DFT results

crystal & symmetry & theory & remark & magnetic moment [Bohr magnetons per atom] \\
\hline
TiTaVO$_6$ & P4$_2$nm & r2SCAN+U & - & 0.00 \\
NiCoRh$_4$O$_8$ & F-43m & r2SCAN & the magnetic order is undecided & 0.07 \\
LiHoS$_2$ & R-3m & r2SCAN & 4f moments left out & 0.00 \\
Y$_3$Cu$_5$ & Cmcm & r2SCAN & - & 0.00 \\
Ba$_3$Ru$_2$O$_9$ & R-3c & r2SCAN & - & 0.29 \\
Zr$_2$Re$_7$N$_{14}$ & Amm2 & r2SCAN & - & 0.00 \\
CaLa$_2$S$_4$ & I-42d & r2SCAN & - & 0.00 \\
W$_{15}$Ga & Pm-3m & r2SCAN & - & 0.00 \\